Computed values

| crystal | space group | case | theory | remark | result | measured |
|---|---|---|---|---|---|---|
| LaIrCoO$_{6}$ | No. 149 | - | MACE-MPA-0 (machine-learned potential) | - | isotropic shear modulus μ (Hill approximation) 37.45 GPa; isotropic Young's modulus in the Voigt–Reuss–Hill (VRH) scheme 101.5 GPa; elastic stiffness coefficient c$_{11}$ 172.1 GPa; elastic stiffness coefficient c$_{12}$ 93.51 GPa; elastic stiffness coefficient c$_{13}$ 90.17 GPa; elastic stiffness coefficient c$_{33}$ 164.1 GPa | - |
| B$_{3}$N$_{2}$P | No. 119 | pressurized to 5 GPa | DFT-HSE06 | - | calculated smallest direct gap 2.685 eV | - |
| TlCdRhCl$_{6}$ | No. 149 | biaxially strained by +0.5% in the (10$\bar{1}$0) plane | DFT-HSE06 | - | calculated smallest direct gap 3.419 eV; strain energy 0.130 meV per atom; average in-plane stress (tensile positive) 0.130 GPa | - |
| RbAsCl2F2 | C2 | - | DFT-PBEsol | - | V/N 28.8 Å³/atom | - |
| PoTe3Se8 | P2/m | - | PBEsol+D3(BJ)+SOC | doubtful: it includes the strain energy of another functional's geometry | E$_{f}$ 0.01 eV/atom | - |
| Rh$_{2}$FeGa | No. 123 | - | PBEsol+DMFT | - | largest long-lived d-shell local moment in the paramagnetic state 2.889 μ_B; largest instantaneous d-shell magnetic moment 3.034 μ_B | - |
| Ga$_{4}$PAs$_{3}$ | No. 115 | - | DFT-PBEsol | - | θ$_{D}$^el 354.1 K | - |
| TlInRuH$_{6}$ | No. 149 | - | DFT-PBEsol | - | hole conductivity effective mass (directional harmonic mean) 0.959 m_e; isotropic shear modulus μ (Hill approximation) 19.01 GPa; isotropic Young's modulus in the Voigt–Reuss–Hill (VRH) scheme 50.06 GPa; elastic stiffness coefficient c$_{11}$ 100.5 GPa; elastic stiffness coefficient c$_{12}$ 61.69 GPa | - |
| LuHOSe | No. 11 | - | r2SCAN+D3(BJ) | - | E$_{f}$ -2.15 eV/atom | - |
| Ca$_{2}$Ag$_{3}$Au$_{3}$Ga$_{4}$ | No. 44 | - | DFT-PBEsol | - | speed of sound (longitudinal, polycrystalline) 3.817 km s⁻¹; speed of sound (shear waves, polycrystal) 1.948 km s⁻¹; θ$_{D}$^el 243.4 K | - |
| arsenopyrite-type IrN$_{2}$ | - | +1.2% [010] uniaxial strain | SevenNet-l3i5 (machine-learned potential) | - | wavenumber of the lowest-lying optical phonon at the Brillouin zone centre (negative if imaginary) 117.1 cm⁻¹ | - |
| CaCu$_{2}$Zn$_{2}$B | No. 123 | - | DFT-r2SCAN | - | V/N 15.0 Å³/atom | - |
| MgAgCuIn | F-43m | - | DFT-PBEsol | - | V/N 17.0 Å³/atom | - |
| RbRhTe$_{2}$ | No. 166 | - | M11-L | doubtful | hole conductivity effective mass (directional harmonic mean) 0.926 m_e | - |
| AlIn$_{3}$S$_{6}$ | No. 8 | - | DFT-r2SCAN | - | V/N 29.0 Å³/atom | - |
| CuAgCoBr$_{4}$ | No. 82 | - | PBEsol+DMFT | - | calculated electronic band gap 2.35 eV | - |
| high-pressure δ-V$_{2}$O$_{5}$ | - | shear strain of +1.5% between the [001] and [010] directions | DFT-PBEsol | - | ε(0) 80.7 | unstrained V2O5 (Pmmn): static permittivity = 14 |
| PtRhB$_{2}$ | No. 119 | pressurized to 4.5 GPa | DFT-PBEsol | without LO-TO splitting | highest Γ-point phonon frequency 835 cm⁻¹ | - |
| BeTe | F-43m | +1.5% biaxial strain in the (111) plane, other dimensions held | DFT-HSE06 | - | calculated electronic band gap 2.71 eV | unstrained BeTe (F-43m): band gap = 2.8 eV |
| NaCrTiS$_{4}$ | No. 8 | - | DFT-r2SCAN | without LO-TO splitting | highest Γ-point phonon frequency 387 cm⁻¹ | - |
| AgPtPd2 | P4/mmm | - | DFT-HSE06 | - | calculated electronic band gap 0.00 eV | - |
| Au$_{2}$Zn$_{4}$GeSi | No. 187 | - | MACE-MPA-0 (machine-learned potential) | - | wavenumber of the lowest-lying optical phonon at the Brillouin zone centre (negative if imaginary) -65.15 cm⁻¹ | - |
| GaAl2B2Sb5 | R3m | - | DFT (LDA) | doubtful: it includes the strain energy of another functional's geometry | E$_{f}$ 0.23 eV/atom | - |
| Y2Rh3Zn | R-3m | - | DFT-HSE06 | - | density of states N(E) averaged over approximately E$_{F}$ ± 0.2 eV 0.431 states/eV per atom | - |